DFT results

B3P2As (Pmm2), neutral As-on-B antisite (site 3 of 4), 24-atom cell by HSE06 -> calculated widest gap in the density of states around E_F 0.476 eV, calculated HOMO-LUMO gap 0.000 eV
Ta5CN4 (P-6m2), B substituting for N (site 2 of 2), 1 in 16 by r2SCAN -> cell parameter a 2.969 Å, unit cell dimension c 14.38 Å, ⟨d⟩ from the doped site to its 6 NNs 2.238 Å, atomic volume change ΔΩ/Ω_0 0.787 %